formula, symmetry, system, method, remark, change in unrelaxed cleavage energy per Al atom with respect to the pristine crystal [eV], maximum traction under rigid separation (estimated at the r2SCAN peak-traction opening) [GPa], "relative change in maximum cleavage stress with respect to the pristine crystal, estimated at the separation where the r²SCAN traction peaks [%]"
Ru, No. 194, "cleavage through a sheet of Al on Ru sites in the (0001) plane, 5.26 Al per nm² or 1 per 3 primitive cells of the plane, neutral cell, cut between atomic planes 2.13 Å apart", r²SCAN+rVV10 on r²SCAN geometries, not checked against measurements, -1.21, 37.5, -10.7